Simulation summary

Si(111) with one H on each top Si atom, etch step (*Si)3SiCl + Cl2(g) → (*Si)2SiCl2 + *SiCl (Cl2 breaking the Si-Si back bond), 1.15 nm² surface cell / HSE06-D3(BJ)//r2SCAN+rVV10 (remark: r2SCAN+rVV10 missed its lab check on barriers; a ligand bridges two atoms, which the equation doesn't show; a lower path may exist; other bonds change too) / barrier height for the reverse reaction 1.14 eV